{"compound": "InAl₇N₈", "space_group": "Cm", "system": "Ar interstitial, alloy with ordered site occupancies", "method": "r2SCAN with HSE06 band edges", "remark": "the carriers may be the host's own; a lower state may be missing; the host's gap may be too narrow", "transition level above valence band (+1/0) [eV]": 2.23, "transition level below conduction band (+1/0) [eV]": 2.30}